Computed values

A neutral Mo-on-W antisite (site 1 of 2) in W2Mo2S3Se5 [P3m1] (36-atom cell) was studied in rVV10, where its average displacement of first-nearest-neighbor atoms away from the defect site equals 0.001 Å and its greatest distance moved by any host atom equals 0.008 Å. Within r²SCAN+D3(BJ), a neutral titanium-on-hafnium antisite defect (TiHf) in ordered Hf0.5Ti0.5SeTe [P3m1, No. 156] (supercell size: 24 atoms) is found to have an average displacement of first-nearest-neighbor atoms away from the defect site of -0.062 Å and a greatest distance moved by any host atom of 0.075 Å. Within GGA-PBE, a neutral germanium-on-silicon antisite defect (GeSi) (site 1 of 2) in GeSi2N4 [Cc, No. 9] (supercell size: 28 atoms) is found to have an average displacement of first-nearest-neighbor atoms away from the defect site of 0.095 Å and a greatest distance moved by any host atom of 0.101 Å. A neutral selenium-on-tellurium antisite defect (SeTe) (site 1 of 2) in Zn3SeTe2 [P3m1, No. 156] (supercell size: 24 atoms) was studied in r²SCAN, where its average displacement of first-nearest-neighbor atoms away from the defect site equals -0.122 Å and its greatest distance moved by any host atom equals 0.153 Å. Within GGA-PBEsol, a neutral hafnium-on-titanium antisite defect (HfTi) in HfZrTiN3 [I4mm, No. 107] (supercell size: 30 atoms) is found to have an average displacement of first-nearest-neighbor atoms away from the defect site of 0.017 Å and a greatest distance moved by any host atom of 0.051 Å. Within GGA-PBE, a neutral niobium vacancy (VNb) in NbTi3Si4 [Pmmm, No. 47] (supercell size: 32 atoms) is found to have an average displacement of first-nearest-neighbor atoms away from the defect site of -0.066 Å and a greatest distance moved by any host atom of 0.099 Å. Within GGA-PBE, a neutral S-on-Pb antisite (next to 3 S and 3 Se) in Pb2SnS2Se [P3m1] (24-atom cell) is found to have an average displacement of first-nearest-neighbor atoms away from the defect site of 0.036 Å and a greatest distance moved by any host atom of 0.385 Å. A neutral gallium vacancy (VGa) in ScInGaN3 [Imm2, No. 44] (in-plane biaxial strain of -2.4%, (001)-oriented ({001} in the tetragonal setting), supercell size 30 atoms) was studied in GGA-PBEsol, where its average displacement of first-nearest-neighbor atoms away from the defect site equals 0.372 Å and its greatest distance moved by any host atom equals 0.385 Å. A neutral germanium vacancy (VGe) in ordered Sn0.5Ge0.25Si0.25 [P-4m2, No. 115] (+0.5% biaxial strain in the (001) plane, 32-atom supercell) was studied in GGA-PBEsol, where its average displacement of first-nearest-neighbor atoms away from the defect site equals -0.361 Å and its greatest distance moved by any host atom equals 0.449 Å. A neutral tellurium vacancy (VTe) in PtTe [R-3m, No. 166] (supercell size: 28 atoms) was studied in r²SCAN+rVV10, where its average displacement of first-nearest-neighbor atoms away from the defect site equals -0.005 Å and its greatest distance moved by any host atom equals 0.257 Å. A neutral oxygen vacancy (VO) (next to 2 Ta) in ordered KTa0.5Nb0.5O3 [P4/mmm, No. 123] (supercell size: 30 atoms) was studied in DFT-LDA, where its average displacement of first-nearest-neighbor atoms away from the defect site equals 0.147 Å and its greatest distance moved by any host atom equals 0.193 Å. A neutral phosphorus vacancy (VP) (next to 1 Al and 3 Ga) in Ga3Al3P2As4 [P3m1, No. 156] (supercell size: 36 atoms) was studied in GGA-PBEsol, where its average displacement of first-nearest-neighbor atoms away from the defect site equals -0.214 Å and its greatest distance moved by any host atom equals 0.500 Å. A neutral tellurium vacancy (VTe) (next to 3 Cd and 1 Hg) in Cd3Hg3Se2Te4 [P1, No. 1] (supercell size: 24 atoms) was studied in GGA-PBEsol, where its average displacement of first-nearest-neighbor atoms away from the defect site equals -0.125 Å and its greatest distance moved by any host atom equals 1.694 Å. Within GGA-PBE, a neutral gallium vacancy (VGa) (next to 4 Sb) in Ga3AsSb2 [P3m1, No. 156] (supercell size: 24 atoms) is found to have an average displacement of first-nearest-neighbor atoms away from the defect site of -0.334 Å and a greatest distance moved by any host atom of 0.354 Å. A neutral cobalt-on-silver antisite defect (CoAg) in CoAgAl2 [P4/mmm, No. 123] (-2.4% biaxial strain in the (001) plane of the ordered structure, 32-atom supercell) was studied in GGA-PBEsol, where its average displacement of first-nearest-neighbor atoms away from the defect site equals -0.068 Å and its greatest distance moved by any host atom equals 0.083 Å. A neutral indium-on-aluminum antisite defect (InAl) in ordered InGa0.5Al0.5O3 [R3, No. 146] (supercell size: 40 atoms) was studied in GGA-PBEsol, where its average displacement of first-nearest-neighbor atoms away from the defect site equals 0.162 Å and its greatest distance moved by any host atom equals 0.217 Å. A neutral aluminum-on-phosphorus antisite defect (AlP) (site 6 of 10) in ordered Al0.4In0.4Ga0.2P [Pm, No. 6] (supercell size: 40 atoms) was studied in GGA-PBE, where its average displacement of first-nearest-neighbor atoms away from the defect site equals 0.107 Å and its greatest distance moved by any host atom equals 0.238 Å. A neutral copper-on-aluminum antisite defect (CuAl) in chalcopyrite copper aluminum disulfide [I-42d, No. 122] (supercell size: 32 atoms) was studied in r²SCAN, where its average displacement of first-nearest-neighbor atoms away from the defect site equals 0.010 Å and its greatest distance moved by any host atom equals 0.104 Å. A neutral magnesium vacancy (VMg) (site 7 of 7) in Mg14HfSn [Amm2, No. 38] (supercell size: 32 atoms) was studied in GGA-PBE, where its average displacement of first-nearest-neighbor atoms away from the defect site equals -0.018 Å and its greatest distance moved by any host atom equals 0.104 Å. Within r²SCAN, a neutral nitrogen vacancy (VN) (site 1 of 4) in Al3N2P [P3m1, No. 156] (supercell size: 36 atoms) is found to have an average displacement of first-nearest-neighbor atoms away from the defect site of 0.023 Å and a greatest distance moved by any host atom of 0.186 Å. Within DFT-LDA, a neutral Sn-on-Ge antisite (site 1 of 7) in Sn4Ge7Si [P3m1] (36-atom cell) is found to have an average displacement of first-nearest-neighbor atoms away from the defect site of 0.130 Å and a greatest distance moved by any host atom of 0.145 Å. Within r²SCAN, a neutral zinc vacancy (VZn) (site 1 of 2) in ordered Mg0.5Cd0.25Zn0.25O [Cm, No. 8] (supercell size: 32 atoms) is found to have an average displacement of first-nearest-neighbor atoms away from the defect site of 0.124 Å and a greatest distance moved by any host atom of 0.203 Å. A neutral sulfur vacancy (VS) (next to 3 Hf) in HfMoS4 [P-6m2, No. 187] (supercell size: 24 atoms) was studied in PBE+D3(BJ), where its average displacement of first-nearest-neighbor atoms away from the defect site equals 0.187 Å and its greatest distance moved by any host atom equals 0.422 Å. Within GGA-PBE, a neutral aluminum vacancy (VAl) (site 1 of 3) in ordered BeAl1.5Ga0.5O4 [Pm, No. 6] (supercell size: 42 atoms) is found to have an average displacement of first-nearest-neighbor atoms away from the defect site of 0.138 Å and a greatest distance moved by any host atom of 0.264 Å. Within GGA-PBEsol, a neutral nitrogen vacancy (VN) in aluminum nitride (supercell size: 48 atoms) is found to have an average displacement of first-nearest-neighbor atoms away from the defect site of -0.019 Å and a greatest distance moved by any host atom of 0.083 Å. A neutral oxygen vacancy (VO) (2-fold site) in monoclinic KO3Cl (supercell size: 40 atoms) was studied in GGA-PBEsol, where its average displacement of first-nearest-neighbor atoms away from the defect site equals -0.052 Å and its greatest distance moved by any host atom equals 0.209 Å. A neutral silicon-on-carbon antisite defect (SiC) in Si3CGe2 [P3m1, No. 156] (supercell size: 24 atoms) was studied in GGA-PBEsol, where its average displacement of first-nearest-neighbor atoms away from the defect site equals 0.350 Å and its greatest distance moved by any host atom equals 0.350 Å. A neutral iron vacancy (VFe) in sodium iron arsenide [P4/nmm, No. 129] (supercell size: 24 atoms) was studied in GGA-PBEsol, where its average displacement of first-nearest-neighbor atoms away from the defect site equals -0.091 Å and its greatest distance moved by any host atom equals 0.130 Å. A neutral selenium-on-lead antisite defect (SePb) (next to 4 S and 2 Se) in ordered PbSe0.25S0.75 [Pm-3m, No. 221] (supercell size: 32 atoms) was studied in GGA-PBE, where its average displacement of first-nearest-neighbor atoms away from the defect site equals 0.032 Å and its greatest distance moved by any host atom equals 0.361 Å. Within r²SCAN, a neutral Ga-on-P antisite (site 3 of 6) in Ga5BP6 [P3m1] (36-atom cell) is found to have an average displacement of first-nearest-neighbor atoms away from the defect site of 0.049 Å and a greatest distance moved by any host atom of 0.084 Å. A neutral indium-on-arsenic antisite defect (InAs) (site 2 of 2) in ordered In0.8Al0.2P0.6As0.4 [Cm, No. 8] (supercell size: 30 atoms) was studied in GGA-PBEsol, where its average displacement of first-nearest-neighbor atoms away from the defect site equals 0.108 Å and its greatest distance moved by any host atom equals 0.237 Å. Within GGA-PBE, a neutral Cu vacancy (site 2 of 2) in ScCu2AlO4 [P2/m] (32-atom cell) is found to have an average displacement of first-nearest-neighbor atoms away from the defect site of 0.061 Å and a greatest distance moved by any host atom of 0.153 Å.